formula & symmetry & system & functional & distance from the Si atom to its nearest neighbour, Cu (charge -1) [Å] & displacement of the Si atom from the lattice site (charge -1) [Å] & distance from the Si atom to its nearest neighbour, Cu (charge -2) [Å] & displacement of the Si atom from the lattice site (charge -2) [Å] \\
\hline
cubic Cu$_{2}$O & Pn$\bar{3}$m, cubic & substitutional silicon on the oxygen site (SiO) & r²SCAN & 2.19 & 0.44 & 2.19 & 0.27 \\